| Crystal | Symmetry | Theory | K0 [GPa] |
|---|---|---|---|
| La2RhTe | No. 166 | PET-OMat-S (machine-learned potential) | 55 |